Simulation summary

normal Hf-O bond near the interface of a-HfO2 on a-InGa3Zn2O8, 3.0 Å into the amorphous HfO2 from interface 1, total charge 0, reaction: Hf-O + H2O → Hf-OH + H-O
functional: HSE06
remark: one path at one site in one model; an end point may not be fully relaxed; may include a change elsewhere in the stack; the products have a lower arrangement; not checked against measurements
FS energy referenced to the separated reactants, neutral site and gas-phase H2O: 0.63 eV